DFT results

Within PBEsol on HSE06 geometries, interstitial hydrogen in α-quartz O2Si (P3_221) (charge 0, spin 1/2, about C2 symmetry, nucleus: O with 2 Si at 1.61 Å, 2.31 Å from the atom with the most spin, mean of 2 alike) (remark: this charge is never the stable one) is found to have a ¹⁷O isotropic hyperfine coupling constant of -32.3 MHz, a ¹⁷O dipolar hyperfine coupling T (A∥ = a_iso + 2T) of -4.73 MHz, an e²qQ/h for ¹⁷O of -5.23 MHz and a ∫(ρ↑ − ρ↓) dV over the atom's Voronoi cell of 0.029 electrons. Within r2SCAN on HSE06 geometries, As on O's site in monoclinic HfO2 (P21/c) (charge +2, spin 1/2, on the O site with 3 Hf at a mean 2.08 Å, about C1 symmetry, nucleus: O with 1 As at 1.91 Å and 3 Hf at 2.19 to 2.21 Å, 1.91 Å from the atom with the most spin) (remark: this charge is never the stable one; in a test radical the isotropic part was over 25% off the all-electron value) is found to have a ¹⁷O isotropic hyperfine coupling constant of -26.8 MHz and a ¹⁷O dipolar hyperfine coupling T (A∥ = a_iso + 2T) of -10.7 MHz.